Computed values

1. HgZn2Cd2STe4 (space group C2, No. 5): DFT-r2SCAN mixing energy relative to HgZn4STe4 and HgCd4STe4 in the I-4 structure 2.240 meV atom⁻¹
2. FeCo7Pd4 (space group P3m1, No. 156): DFT-r2SCAN (remark: doubtful: it includes the strain energy of another functional's geometry) formation energy per atom 0.05 eV per atom